Calculated properties

| crystal | symmetry | system | method | result | experiment |
|---|---|---|---|---|---|
| Ru4Ta | I4/m | - | r²SCAN | DOS within ~0.2 eV of E_F 0.928 states/eV per atom | - |
| BaNi2Rh3 | P6/mmm | - | r²SCAN | DOS within ~0.2 eV of E_F 1.126 states/eV per atom; G_VRH 59.97 GPa; Hill-averaged Young's modulus 158.0 GPa; elastic constant C11 205.1 GPa; elastic constant C12 101.1 GPa; elastic constant C13 111.3 GPa | - |
| Mo4Ti3 | I4/mmm | +1.6% biaxial strain in (001), no Poisson relaxation | r2SCAN+SOC | DOS within ~0.2 eV of E_F 1.029 states/eV per atom | - |
| iron platinum | R-3m | - | LDA | DOS within ~0.2 eV of E_F 0.868 states/eV per atom; average electron speed at the Fermi level 4.009 10⁵ m/s; spin polarization near E_F -54.13 %; maximum atom-resolved spin moment 2.877 μB | FePt (chemically ordered): ordered moment = 2.8 μB (for Fe, neutron diffraction) |